Computed values

Crystal & Space group & System & Functional & Remark & Result \\
\hline
Ti3Ni2Au3 & P-62m & Pt substituting for Au, 1 in 9 & PBEsol & - & ΔE$_{sub}$ -0.8 eV \\
Ir3Rh2 & I4/mmm & neutral Ir vacancy (next to 8 Ir and 4 Rh), 25-atom cell, Rh-rich & MS-B86bl & doubtful: it includes the strain energy of another functional's geometry & formation energy E$_{f}$ 1.9 eV \\
Ga$_{6}$Ni$_{2}$RuCo$_{3}$ & I4mm & - & PET-OMat-S (machine-learned potential) & - & arithmetic mean of the Voigt and Reuss shear moduli 57.96 GPa; modulus of elasticity (Hill average) 155.7 GPa; largest normal-mode wavenumber at the simulation cell's Brillouin-zone center 258.1 cm^-1; isotropic Poisson ratio (VRH) 0.343; longitudinal sound velocity v$_{l}$ (polycrystalline) 5.189 km s⁻¹; aggregate shear-wave velocity V$_{S}$ 2.534 km s⁻¹ \\
Pt4Ni3Ga & C2/m & neutral Ni vacancy (next to 4 Ni and 8 Pt), 32-atom cell, from the pure elements & SOGGA & doubtful: it includes the strain energy of another functional's geometry & formation energy E$_{f}$ 1.4 eV \\